DFT results

Ho5Ni2Bi (space group I4/mcm, No. 140); r²SCAN; DOS(EF) 0.79 per eV per atom
Mg2Sb (space group I4/mmm, No. 139); r²SCAN; DOS(EF) 0.20 per eV per atom
PdPt2Zn8 (space group Immm, No. 71); r²SCAN; DOS(EF) 0.26 per eV per atom
Zr3Au2 (space group P4/mmm, No. 123); r²SCAN; DOS(EF) 0.84 per eV per atom
Ni5GeB (space group P4/mmm, No. 123); r²SCAN; DOS(EF) 0.72 per eV per atom
LaNi4In (space group Cmmm); r²SCAN; DOS(EF) 0.51 per eV per atom
CaLa2CBi (space group P4/mmm, No. 123); r2SCAN+rVV10; DOS(EF) 0.48 per eV per atom
Ba7Al(BO3)6 (space group R-3, No. 148); r²SCAN; DOS(EF) 0.37 per eV per atom
HfPd6In5 (space group Cmmm); r²SCAN; DOS(EF) 0.32 per eV per atom
La3Pt2Zn9 (space group Immm, No. 71); r²SCAN; DOS(EF) 0.42 per eV per atom
Zr5In6 (space group Immm, No. 71); r²SCAN; DOS(EF) 0.53 per eV per atom
ordered ThSb0.8As0.2 (space group R-3m, No. 166); r2SCAN+rVV10; DOS(EF) 0.71 per eV per atom
TiTaMo (space group Cmcm, No. 63); r²SCAN; DOS(EF) 0.99 per eV per atom
Ni25Ge9 (space group P-3); r²SCAN; DOS(EF) 0.63 per eV per atom
ScPdCuZn (space group F-43m); r²SCAN; DOS(EF) 0.49 per eV per atom
VFe3Pt4 (space group Pmma, No. 51); r²SCAN; DOS(EF) 0.59 per eV per atom
Cu5Ge2 (space group R3m, No. 160); r²SCAN; DOS(EF) 0.30 per eV per atom
ordered Sr0.75Ca0.25Zn (space group P4/mmm, No. 123); r²SCAN; DOS(EF) 0.67 per eV per atom
LaCuAl5 (space group P4/mmm, No. 123); r²SCAN; DOS(EF) 0.32 per eV per atom
MgRhIrGe (space group F-43m, No. 216); r²SCAN; DOS(EF) 0.38 per eV per atom
La4RhGa12 (space group Im-3m, No. 229); r²SCAN; DOS(EF) 0.37 per eV per atom
La3ScAu2 (space group Ibam); r²SCAN; DOS(EF) 1.02 per eV per atom
Pd2Pt6Zn (space group P4_2/mnm, No. 136); r²SCAN; DOS(EF) 0.93 per eV per atom
HfTaCN (space group R3m); r²SCAN; DOS(EF) 0.29 per eV per atom
TaMn2Pd9 (space group P4/mmm, No. 123); r²SCAN; DOS(EF) 0.51 per eV per atom
BaPd3Pt2 (space group P6/mmm); r²SCAN; DOS(EF) 0.80 per eV per atom
Pd8AuSi2 (space group P1, No. 1); r²SCAN; DOS(EF) 0.40 per eV per atom
ThNi2P2 (space group P4/nmm); r²SCAN; DOS(EF) 0.43 per eV per atom
Mn2Ni9Al (space group P4/mmm); r²SCAN; DOS(EF) 0.52 per eV per atom
Y2ZrIr4Ge3 (space group P-4m2); r²SCAN; DOS(EF) 0.41 per eV per atom
CdP3 (space group Pmmn); r²SCAN; DOS(EF) 0.090 per eV per atom
Ba2PdTaO6 (space group Fm-3m, No. 225); r²SCAN; DOS(EF) 0.13 per eV per atom